Computed values

PET-OMat-S (machine-learned potential) predicts that TiMoCSi (space group R3m) has a wavenumber of the lowest-lying optical phonon at the Brillouin zone centre (negative if imaginary) of 125.1 1/cm.
MACE-MPA-0 (machine-learned potential) predicts that NiGeS2 (space group P-3m1) has a wavenumber of the lowest-lying optical phonon at the Brillouin zone centre (negative if imaginary) of 51.24 1/cm.
DFT-LDA gives ilmenite-type ZnTiO3 a wavenumber of the lowest-lying optical phonon at the Brillouin zone centre (negative if imaginary) of 143.9 1/cm, an ε∞ (isotropic average) of 5.948, an orientationally averaged refractive index in the long-wavelength limit of 2.439 and a birefringence Δn (ne − no) of -0.237.
PBE+D3(BJ) gives NaSbTe2 (space group R-3m) ([0001] axis strained uniaxially by +1.2%) (remark: doubtful) a wavenumber of the lowest-lying optical phonon at the Brillouin zone centre (negative if imaginary) of 86.39 1/cm.